formula; symmetry; functional; result; experiment
cubic Sc₂CoNi₃Sn₂; Pn3̄m; PBEsol; "maximum atomic magnetic moment μ_max 0.78 μB; magnetization 0.00 T; absolute value of the spin polarization at EF 0.0 %; min(E_non-FM) − EFM -26 meV per magnetic atom"; -
monoclinic NaMnZr₂F₁₁; C2/m; PBE; "maximum atomic magnetic moment μ_max 4.22 μB; magnetization 0.00 T; min(E_non-FM) − EFM -1 meV per magnetic atom"; -
orthorhombic TiB₄; Cmcm; PBE; "modulus of elasticity in shear 237 GPa; elastic modulus 539 GPa"; -
monoclinic Li₃Fe₅S₈; Pm; r2SCAN; average volume per atom 20 Å³ per atom; -
tetragonal GdPd₈Bi; P4/m; r2SCAN; average volume per atom 17 Å³ per atom; -
cubic Ra₂FeMoO₆; Fm3̄m; r2SCAN; net spin moment 0.4 μ_B/atom; -
B4 MgS; -; r2SCAN; E_form -1.7 eV per atom; MgS (cubic, Fm-3m): formation enthalpy -345.6 kJ/mol (298 K)
rhombohedral ScAl₃O₆; R32; r2SCAN; "volumetric mass density 3.98 g cm⁻³; E_hull (compound itself excluded from the hull) 60 meV atom⁻¹; energy of cohesion 6.57 eV per atom"; -
monoclinic SrV₂O₆; C2/m; r²SCAN+rVV10; "volumetric mass density 3.84 g cm⁻³; E_hull (compound itself excluded from the hull) 26 meV atom⁻¹; energy of cohesion 6.05 eV per atom"; -
hexagonal HfMo₂; P6₃/mmc; r2SCAN; "volumetric mass density 11.41 g cm⁻³; E_hull (compound itself excluded from the hull) 24 meV atom⁻¹; energy of cohesion 6.02 eV per atom; density of states at the Fermi level 0.52 per eV per atom"; HfMo2 (phase not stated): density 11.5 g/cm³ (approximate)
Gd2NBr2; R-3m; r²SCAN+rVV10; "volumetric mass density 7.09 g cm⁻³; energy of cohesion 5.17 eV per atom; density of states at the Fermi level 0.22 per eV per atom"; -
cubic CsNaHfF₆; F4̄3m; HSE06; E_form -3.5 eV per atom; -
LuMnCo4; P6/mmm; r2SCAN; "volumetric mass density 9.25 g cm⁻³; E_hull (compound itself excluded from the hull) 35 meV atom⁻¹; energy of cohesion 4.54 eV per atom; density of states at the Fermi level 0.63 per eV per atom"; -
tetragonal Mn₄FeAl₃; I4/mmm; r2SCAN; average volume per atom 13 Å³ per atom; -
monoclinic SrPa₂O₆; C2/c; HSE06; "computed smallest direct gap 4.71 eV; volumetric mass density 8.86 g cm⁻³"; -
tetragonal Cs₂NiO₂; I4/mmm; r2SCAN; average volume per atom 26 Å³ per atom; -
rhombohedral KTcF₆; R3̄; r2SCAN; "modulus of elasticity in shear 11 GPa; elastic modulus 28 GPa"; -
triclinic Fe₄Cl₁₃; P1̄; r²SCAN+rVV10; "volumetric mass density 2.72 g cm⁻³; E_hull (compound itself excluded from the hull) 71 meV atom⁻¹; energy of cohesion 3.19 eV per atom"; -
tetragonal Cs₂PtI₄; P4/mmm; HSE06; computed smallest direct gap 2.60 eV; -
BaVN2Br; C2221; r²SCAN+rVV10; "modulus of elasticity in shear 32.9 GPa; elastic modulus 83.6 GPa"; -
hexagonal Mg₂CuGa₃; P6₃/mmc; r2SCAN; net spin moment 0.0 μ_B/atom; -
orthorhombic Ni₂GeCl₆; Pnnm; a test of r²SCAN+U+rVV10's magnetic order (no splitting calculated); mean altermagnetic spin-splitting energy calculated with the HSE06 hybrid functional 0.000 eV; -
TiNBr; Pca21; G₀W₀@r²SCAN; computed Eg,dir − Eg (G0W0, no excitonic effects) 0.02 eV; -
RbMgRu4AlAs3; I4/mmm; r2SCAN; "volumetric mass density 6.35 g cm⁻³; E_hull (compound itself excluded from the hull) 126 meV atom⁻¹; energy of cohesion 4.40 eV per atom; density of states at the Fermi level 0.38 per eV per atom"; -